formula, symmetry, case, method, remark, result
Zn2In3AlO8, No. 166, "V_Zn[0] defect, 28 atoms per supercell", GGA-PBEsol, -, net spin moment of the cell 2 μB; largest spin moment on one atom 0.458 μB
TiV2MoO6, No. 146, "Sc_Ti defect, on 1 of 4 sublattice sites", N12, "doubtful: the moment doesn't fit the electron count, so bands are partly filled on this k-mesh", net spin moment of the cell 7.539 μB; largest spin moment on one atom 1.530 μB
Ge3Sn2SiN8, No. 6, "Bi_Sn defect (site 1 of 2), on 1 of 4 sublattice sites", vdW-DF-C09, "doubtful: the moment doesn't fit the electron count, so bands are partly filled on this k-mesh", net spin moment of the cell 0.763 μB; largest spin moment on one atom 0.166 μB
HfZr3S6Se2, No. 10, "vanadium incorporated on the Zr sublattice (site 3 of 3), on 1 of 6 sublattice sites", r2SCAN+D3(BJ), -, net spin moment of the cell 1 μB; largest spin moment on one atom 1.317 μB
ordered HfS1.5Se0.5, -, "V_Hf[0] defect (next to 3 S and 3 Se) in a sheet, 36 atoms per supercell", HSEsol, doubtful, net spin moment of the cell 1.999 μB
ZnTa2O6, P42/mnm, "C substituting for O (site 1 of 2), 8.33% C", PBEsol+SOC, -, "net spin moment of the cell 1.996 μB; largest spin moment on one atom 0.704 μB; largest orbital moment on one atom, in size 0.003 μB"
PbN3Cl, No. 11, "V_N[0] defect (site 1 of 3), 40 atoms per supercell", DFT-LDA, -, net spin moment of the cell 0.999 μB; largest spin moment on one atom 0.212 μB
La2CoCrO6, No. 148, "V_La[0] defect, 40 atoms per supercell", r2SCAN meta-GGA, -, net spin moment of the cell 17 μB; largest spin moment on one atom 2.457 μB
chalcopyrite MgSiAs2, No. 122, "Pd_Si defect, on 1 of 16 sublattice sites", r2SCAN meta-GGA, -, net spin moment of the cell 2 μB; largest spin moment on one atom 0.420 μB
Y2SiMoO8, No. 5, "V_Y[0] defect (site 2 of 2), 24 atoms per supercell", r2SCAN meta-GGA, -, net spin moment of the cell 3 μB; largest spin moment on one atom 0.628 μB
Na2CdSnO4, P2/m, "N substituting for O (next to 1 Cd, 3 Na and 2 Sn), 1 in 16", DFT-LDA, -, net spin moment of the cell 1 μB; largest spin moment on one atom 0.676 μB
CdZn2S2Te, Imm2, "P substituting for Te, 1 in 5", r2SCAN meta-GGA, -, net spin moment of the cell 1 μB; largest spin moment on one atom 0.291 μB
In2GaAlP4, No. 7, "In_P[0] defect (next to 1 Al, 2 Ga and 1 In), 32 atoms per supercell", PBEsol+D3(BJ), "doubtful: the moment doesn't fit the electron count, so bands are partly filled on this k-mesh", net spin moment of the cell 0.671 μB; largest spin moment on one atom 0.183 μB
Cu2CdSiS4, Pmn21, "Na substituting for Cd, 1 in 4", PBEsol+D3, doubtful, net spin moment of the cell 0.005 μB; largest spin moment on one atom 0.001 μB
MnBiS2Br, No. 12, "In_Mn defect (next to 4 Br and 2 S), on 1 of 6 sublattice sites", r2SCAN meta-GGA, not the ground state, net spin moment of the cell 24 μB; largest spin moment on one atom 4.556 μB
Ag2HgSiSe2Te2, No. 5, "Al_Hg defect, on 1 of 4 sublattice sites", r2SCAN meta-GGA, doubtful, net spin moment of the cell 0.452 μB; largest spin moment on one atom 0.072 μB